Computed values

At the harmonic transition-state theory on optB88-vdW//rev-vdW-DF2 level, the reaction HF* → F* + H* on Al/Ru-terminated RuAl(110) (remark: the same calculation in rev-vdW-DF2 missed its lab check on barriers) shows a log10 of the forward rate constant in s⁻¹ (200 °C) of 10.7, a log10 of the forward rate constant in s⁻¹ (300 °C) of 10.9, a log10 of the forward rate constant in s⁻¹ (400 °C) of 11.0, a log10 of the backward rate constant in s⁻¹ (300 °C, per site at unit coverages) of 0.1 and a log10 of the reaction probability per collision from the gas (300 °C) of -0.8.

According to harmonic transition-state theory on RPBE//rev-vdW-DF2, the reaction Mo(cyclo[CCHCHCHCHCH])(C6H6)* → Mo(C6H6)* + cyclo[CCHCHCHCHCH]* on Mo(111) (remark: an adsorbate's ring lies on the surface, and has nearly left its metal) has a log10 of the forward rate constant in s⁻¹ (200 °C) of 9.1, a log10 of the forward rate constant in s⁻¹ (300 °C) of 9.7 and a log10 of the forward rate constant in s⁻¹ (400 °C) of 10.1.

According to harmonic transition-state theory on optB88-vdW//rev-vdW-DF2, the surface reaction CHCHCCHCH(a) → CHCHCCHC(a) + H(a) on the Si termination of HfSi(210) (unit cell axes b < c < a) (remark: the same calculation in rev-vdW-DF2 missed its lab check on barriers) has a log10 of the forward rate constant in s⁻¹ (200 °C) of 3.2, a log10 of the forward rate constant in s⁻¹ (300 °C) of 5.0, a log10 of the forward rate constant in s⁻¹ (400 °C) of 6.2 and a log10 of the backward rate constant in s⁻¹ (300 °C, per site at unit coverages) of 5.9.

According to harmonic transition-state theory on rev-vdW-DF2, the elementary step Mo(PF3)2* → Mo(PF3)* + PF3* over Mo/Si-terminated MoSi2(110) (tetragonal phase) (remark: this method missed its lab check on barriers; a ligand is bound by another atom than usual; no saddle was found on the path) has a log10 of the forward rate constant in s⁻¹ (200 °C) of 11.9, a log10 of the forward rate constant in s⁻¹ (300 °C) of 12.2, a log10 of the forward rate constant in s⁻¹ (400 °C) of 12.4 and a log10 of the backward rate constant in s⁻¹ (300 °C, per site at unit coverages) of 9.5.